Computed values

Crystal	System	Theory	Remark	Result
amorphous Ga-Zn oxide (Ga:Zn = 1:5)	Zn atom (bonded to 4 O; 3.88 Å from the defect) at an O vacancy (charge 0; the missing O was bonded to 1 Ga and 3 Zn; nearest metals Ga at 1.4 Å, Zn at 1.7 Å, Zn at 2.0 Å, Zn at 2.3 Å and Zn at 3.4 Å)	r2SCAN	such values missed their lab check; a learned potential made the glass	electric quadrupole interaction constant C_Q(⁶⁷Zn) -18.3 MHz; asymmetry parameter η of the electric field gradient tensor 0.54
amorphous indium gallium zinc oxide with an atomic ratio of In:Ga:Zn = 1:4:1	Zn atom (neighbours O at 1.92, 1.92 and 1.93 Å; H at 1.67 Å; nearest metal Zn at 2.62 Å; 1.67 Å from the defect) at an O vacancy holding two H (charge +2; as one H on metal and a hydroxyl; the missing O was bonded to 1 In, 1 Ga and 2 Zn; nearest metals Zn at 1.9 Å, Zn at 2.0 Å, Ga at 2.2 Å, In at 2.4 Å and Ga at 3.5 Å)	r2SCAN	such values missed their lab check; a learned potential made the glass; the structure isn't a minimum in HSE06	electric quadrupole interaction constant C_Q(⁶⁷Zn) 10.2 MHz; asymmetry parameter η of the electric field gradient tensor 0.70
amorphous indium zinc oxide with an atomic In:Zn ratio of 1:5	Zn atom (neighbours O at 1.93, 1.94 and 2.02 Å; H at 1.71 Å; nearest metal Zn at 2.73 Å; 1.71 Å from the defect) at an O vacancy holding one H (charge +1; as H on metal; the missing O was bonded to 4 Zn; nearest metals Zn at 1.9 Å, Zn at 2.0 Å, Zn at 2.1 Å, Zn at 2.1 Å and Zn at 3.5 Å)	r2SCAN	such values missed their lab check; a learned potential made the glass	electric quadrupole interaction constant C_Q(⁶⁷Zn) -15.9 MHz; asymmetry parameter η of the electric field gradient tensor 0.20
amorphous indium gallium zinc oxide with an atomic ratio of In:Ga:Zn = 2:1:2	Zn atom (bonded to 4 O; 3.35 Å from the defect) at an O vacancy holding two H (charge 0; as two H on metals; the missing O was bonded to 2 In and 1 Zn; nearest metals Zn at 2.0 Å, In at 2.1 Å, Zn at 2.9 Å, In at 3.1 Å and Zn at 3.4 Å)	r2SCAN	such values missed their lab check; a learned potential made the glass; includes a lasting rearrangement of the glass; the sign means little, as η is near 1	electric quadrupole interaction constant C_Q(⁶⁷Zn) -15.0 MHz; asymmetry parameter η of the electric field gradient tensor 0.93
InGaZnO4 (amorphous, low density, 5.53 g/cm³)	Zn atom (bonded to 4 O; 3.58 Å from the defect) at two interstitial H from a split H2 (charge 0; as one H on metal and a hydroxyl; the metals nearest to either H are Zn at 1.7 Å, Zn at 1.7 Å, Zn at 2.3 Å, Ga at 2.4 Å and Ga at 2.6 Å)	r2SCAN	such values missed their lab check; a learned potential made the glass	electric quadrupole interaction constant C_Q(⁶⁷Zn) -27.9 MHz; asymmetry parameter η of the electric field gradient tensor 0.86
amorphous indium zinc oxide with an atomic In:Zn ratio of 2:1	Zn atom (bonded to 4 O; 3.96 Å from the defect) at an O vacancy (charge +2; the missing O was bonded to 3 In; nearest metals In at 2.0 Å, In at 2.5 Å, In at 3.4 Å, In at 3.5 Å and In at 3.7 Å)	LAK on r²SCAN geometries	such values missed their lab check; a learned potential made the glass	electric quadrupole interaction constant C_Q(⁶⁷Zn) 21.7 MHz
amorphous indium gallium zinc oxide with an atomic ratio of In:Ga:Zn = 2:1:3	Zn atom (bonded to 4 O; 3.84 Å from the defect) at interstitial H (charge -1; as H on metal; nearest metals Zn at 1.7 Å, Ga at 1.8 Å, In at 2.6 Å, Ga at 3.0 Å and Zn at 3.0 Å)	r2SCAN	such values missed their lab check; a learned potential made the glass; usually not the lowest form at this charge	electric quadrupole interaction constant C_Q(⁶⁷Zn) 14.0 MHz; asymmetry parameter η of the electric field gradient tensor 0.11
amorphous indium gallium zinc oxide with an atomic ratio of In:Ga:Zn = 5:1:6	Zn atom (bonded to 5 O; to 4 O without the defect; 3.78 Å from the defect) at interstitial H (charge -1; as H on metal; nearest metals Zn at 1.6 Å, In at 2.6 Å, Zn at 2.7 Å, Ga at 3.1 Å and Zn at 3.1 Å)	HSE06 on r²SCAN geometries	such values missed their lab check; a learned potential made the glass; usually not the lowest form at this charge; includes a lasting rearrangement of the glass	electric quadrupole interaction constant C_Q(⁶⁷Zn) -14.8 MHz
amorphous indium gallium zinc oxide with an atomic ratio of In:Ga:Zn = 3:2:1	Zn atom (bonded to 4 O at 1.92 to 2.14 Å), pristine, quenched model 3	r²SCAN with semicore states	such values missed their lab check; a learned potential made the glass	electric quadrupole interaction constant C_Q(⁶⁷Zn) 26.0 MHz
amorphous gallium zinc oxide with an atomic Ga:Zn ratio of 1:2	Zn atom (bonded to 4 O; 3.88 Å from the defect) at an O vacancy holding two H (charge 0; as two H on metals; the missing O was bonded to 1 Ga and 3 Zn; nearest metals Ga at 1.7 Å, Zn at 2.2 Å, Zn at 2.4 Å, Zn at 2.5 Å and Zn at 3.3 Å)	r2SCAN	such values missed their lab check; a learned potential made the glass; includes a lasting rearrangement of the glass; the sign means little, as η is near 1	electric quadrupole interaction constant C_Q(⁶⁷Zn) -17.1 MHz; asymmetry parameter η of the electric field gradient tensor 0.95
amorphous indium gallium zinc oxide with an atomic ratio of In:Ga:Zn = 1:3:2	Zn atom (bonded to 4 O; 3.26 Å from the defect) at an O vacancy (charge +2; the missing O was bonded to 1 In and 2 Ga; nearest metals Ga at 2.4 Å, In at 2.5 Å, Ga at 2.5 Å, Zn at 2.9 Å and Zn at 3.3 Å)	r2SCAN	such values missed their lab check; a learned potential made the glass	electric quadrupole interaction constant C_Q(⁶⁷Zn) 19.3 MHz; asymmetry parameter η of the electric field gradient tensor 0.69
amorphous In-Ga-Zn oxide (In:Ga:Zn = 1:1:4)	Zn atom (bonded to 5 O; 3.47 Å from the defect) at interstitial H (charge -1; as a hydroxyl; nearest metals Zn at 2.5 Å, In at 2.6 Å, Zn at 2.9 Å, In at 2.9 Å and Zn at 3.4 Å)	HSE06 on r²SCAN geometries	such values missed their lab check; a learned potential made the glass; metals trap two of the electrons, and in HSE06 such forms are almost never as stable as charge +1; includes a lasting rearrangement of the glass	electric quadrupole interaction constant C_Q(⁶⁷Zn) -18.3 MHz
amorphous gallium zinc oxide with an atomic Ga:Zn ratio of 2:1	Zn atom (bonded to 4 O; 3.82 Å from the defect) at an O vacancy holding one H (charge -1; as H on metal; the missing O was bonded to 3 Ga; nearest metals Ga at 1.6 Å, Ga at 1.7 Å, Ga at 2.2 Å, Zn at 3.3 Å and Ga at 3.5 Å)	HSE06 on r²SCAN geometries	such values missed their lab check; a learned potential made the glass; metals trap two of the electrons	electric quadrupole interaction constant C_Q(⁶⁷Zn) -9.3 MHz
amorphous Ga-Zn oxide (Ga:Zn = 1:1)	Zn atom (bonded to 4 O; 3.53 Å from the defect) (the lower in coupling of 2 such) at an O vacancy holding one H (charge -1; as H on metal; the missing O was bonded to 2 Ga and 1 Zn; nearest metals Ga at 1.7 Å, Ga at 2.0 Å, Zn at 2.2 Å, Ga at 3.6 Å and Ga at 3.6 Å)	r2SCAN	such values missed their lab check; a learned potential made the glass; metals trap two of the electrons	electric quadrupole interaction constant C_Q(⁶⁷Zn) 9.9 MHz; asymmetry parameter η of the electric field gradient tensor 0.34
amorphous In-Ga-Zn oxide (In:Ga:Zn = 1:1:2)	Zn atom (bonded to 5 O at 1.97 to 2.31 Å), defect-free, quenched sample 8	r²SCAN with semicore states	such values missed their lab check; a learned potential made the glass	electric quadrupole interaction constant C_Q(⁶⁷Zn) -20.2 MHz
amorphous indium zinc oxide with an atomic In:Zn ratio of 1:3	Zn atom (bonded to 4 O; 3.62 Å from the defect) at an O vacancy with one H 3.4 Å away (charge -1; as H on metal; the missing O was bonded to 3 In and 1 Zn; the metals nearest to the vacant site are In at 1.7 Å, Zn at 2.0 Å, Zn at 2.2 Å, Zn at 2.7 Å and Zn at 3.0 Å)	r2SCAN	such values missed their lab check; a learned potential made the glass; it may ionize in a larger cell; metals trap two of the electrons, and in HSE06 such forms are almost never as stable as charge +1	electric quadrupole interaction constant C_Q(⁶⁷Zn) 13.2 MHz; asymmetry parameter η of the electric field gradient tensor 0.79